DFT results

## InTi2Hf3 [No. 65], (010) face, 6.6 Å thick
PBEsol+DMFT results
largest persistent d-electron local moment in the paramagnet: 0.542 Bohr magnetons
largest instantaneous d-electron local moment: 1.746 Bohr magnetons
mass enhancement factor: 1.218

## Na2MnTiS4 [P2/m], Ag substituting for Mn, 1 in 4
PBEsol+DMFT results
largest persistent d-electron local moment in the paramagnet: 4.401 Bohr magnetons
largest instantaneous d-electron local moment: 4.455 Bohr magnetons